Computed values

crystal & symmetry & case & expt. & functional & remark & result \\
\hline
Mg2InSbN4 & Pmn21 & interstitial B & - & r2SCAN & - & ΔV on adding one B atom 23.6 Å^3; M$_{tot}$(host cell + one B atom) − M$_{tot}$(host cell) 0.00 μ_B \\
Zr3WN6 & Cmc21 & - & - & HSE06 & - & calculated minimum direct band gap 2.94 eV; calculated E$_{gap}$ with SO coupling 2.59 eV \\
SnBrCl & Pnma, No. 62 & - & - & r2SCAN+rVV10 & - & E$_{form}$ -1.04 eV atom⁻¹ \\
Pb2MnTeO6 & Fm-3m & - & - & r2SCAN+U & - & E$_{form}$ -1.48 eV atom⁻¹ \\
Zn2Mn3O8 & P4332 & - & - & r2SCAN & - & atomic volume 10.5 Å^3/atom \\
YAgTe$_2$ (yttrium silver telluride) & P-42$_1$m, No. 113 & (1 0 0) facet & - & r2SCAN & on (100), next to Ag, Te and Y & dissociative adsorption barrier of gas-phase H$_2$ (r2SCAN) 1.335 eV; r²SCAN barrier height ΔE‡ for dissociating adsorbed H$_2$ 1.53 eV; E$_{TS}$ for H$_2$ dissociation in r2SCAN 1.34 eV; r2SCAN energy of H$_2$ fragments coadsorbed on neighboring sites 0.96 eV \\
TbFeO3 & Pnma & - & - & r2SCAN+U+rVV10 & 4f moments left out & magnetization M 0.00 μB per atom \\
Cu$_2$HgSiSe$_2$S$_2$(1 0 0) slab & C2, No. 5 & - & - & r2SCAN & - & specific surface energy 0.31 J m-2 \\
Tl2HfSe3 & P21/m & - & - & r2SCAN+rVV10 & - & ρ 8.22 g/cm3; energy above the lowest-energy combination of other phases -10 meV per atom; E$_{coh}$ 4.28 eV atom⁻¹ \\
Cu$_3$In$_3$O$_8$ (copper indium oxide) & C2/m, No. 12 & - & - & r2SCAN & - & magnetization M 0.00 μB per atom \\
intermetallic SrZnAl(0 0 1) slab & C2/m, No. 12 & - & - & RPBE & on (001), next to Al and Sr & RPBE dissociative adsorption energy of N$_2$ (adjacent fragments) -1.62 eV \\
YCoO$_3$ (yttrium cobalt oxide) & Pnma, No. 62 & - & - & r2SCAN+U & - & atomic volume 10.2 Å^3/atom \\
chalcopyrite CuGaSe$_2$ & I-42d, No. 122 & - & band gap 1.7 eV (chalcopyrite, direct) & HSE06 & - & calculated minimum direct band gap 1.39 eV \\
AcN (actinium nitride) & P6$_3$mc, No. 186 & - & - & r2SCAN+rVV10 & - & atomic volume 24.6 Å^3/atom \\
ordered Sr$_{0.2}$Ca$_{0.8}$O & C2/m, No. 12 & - & - & HSE06 & - & calculated band gap 5.16 eV \\
Ba$_2$MoN$_3$ (barium molybdenum nitride) & Cmce, No. 64 & (0 1 0) facet & - & r2SCAN & - & specific surface energy 0.44 J m-2 \\
Li2PbGeS4 & I-42m & - & - & r2SCAN & - & electronic contribution to the dielectric constant from r2SCAN 6.70 \\
Bi$_2$O$_2$(SO$_4$) & C2/c, No. 15 & - & - & r2SCAN & - & ρ 7.68 g/cm3; energy above the lowest-energy combination of other phases -44 meV per atom; E$_{coh}$ 4.21 eV atom⁻¹ \\
Zr$_4$Cu$_3$As$_8$ (zirconium copper arsenide) & P-4m2, No. 115 & - & - & r2SCAN & - & atomic volume 17.7 Å^3/atom \\
ZnMnSn$_2$O$_6$ (zinc manganese tin oxide) & R3, No. 146 & - & - & r2SCAN & - & shear modulus 52 GPa; Young modulus 140 GPa \\
Nb$_3$Ni$_3$C (niobium nickel carbide) & Fd-3m, No. 227 & - & - & r2SCAN & - & shear modulus 110 GPa; Young modulus 283 GPa \\
Bi$_4$GeTe$_7$ & P-3m1, No. 164 & - & - & the study of doping limits (r2SCAN+rVV10, against HSE06's band edges) & - & n-type doping limit (E$_{CBM}$ − E$_F$) 0.52 eV; p-type Fermi level limit above E$_v$ 0.37 eV \\
Ca$_2$LaTaO$_6$ (calcium lanthanum tantalum oxide) & Pc, No. 7 & - & - & HSE06 & - & calculated minimum direct band gap 5.91 eV \\
Zn$_3$BeSe$_4$ (zinc beryllium selenide) & I-42m, No. 121 & - & - & r2SCAN & - & atomic volume 21.2 Å^3/atom \\
Sr$_{16}$Co$_7$GeTe$_8$O$_{48}$ & P-1, No. 2 & - & - & r2SCAN+U & - & K$_0$ 136 GPa \\
LiC$_6$O$_5$N$_2$H$_5$ & P2$_1$/m, No. 11 & - & - & r2SCAN+D4 & - & shear modulus 13 GPa; Young modulus 35 GPa \\
La$_3$BiTe$_2$ (lanthanum bismuth telluride) & Cmmm, No. 65 & - & - & r2SCAN & - & crystal elongation from the Wulff construction 1.02; Wulff shape flatness 1.04; average surface energy γ$_{avg}$ of the Wulff particle 0.47 J m-2; ΔE$_f$ (5 nm particle) -1.524 eV atom⁻¹; sphericity (Wulff construction) 0.81 \\
ordered In$_{0.5}$GaAl$_{0.5}$O$_3$ & Cm, No. 8 & - & - & HSE06 & - & calculated minimum direct band gap 4.11 eV; calculated E$_{gap}$ with SO coupling 4.01 eV \\
MoFeB (molybdenum iron boride) & Pnma, No. 62 & - & - & r2SCAN & - & atomic volume 10.5 Å^3/atom \\
Rh$_{17}$S$_{15}$ (rhodium sulfide) & Pm-3m, No. 221 & (1 0 0) facet & - & RPBE & - & oxygen adsorption energy calculated with the RPBE functional 1.09 eV; RPBE E$_{ad}$(OH) 0.08 eV; E$_{ads}$(O) − E$_{ads}$(OH) (RPBE) 1.01 eV \\
intermetallic Mn$_{13}$Fe$_2$ & P-1, No. 2 & - & - & r2SCAN & - & largest local moment 3.71 μ_B; saturation magnetic polarisation J$_s$ 0.00 T; absolute spin polarisation at the Fermi level 0.00 % \\
Ag$_8$MnHf$_4$O$_4$(PO$_4$)$_7$ & P1, No. 1 & - & - & r2SCAN & - & K$_0$ 59 GPa \\